AsBr2KSn2 (#187) by SevenNet-l3i5 (machine-learned potential) => enthalpy of formation -0.8 eV per atom
NaCuCr2F8 (Immm) by PBEsol => enthalpy of formation -2.3 eV per atom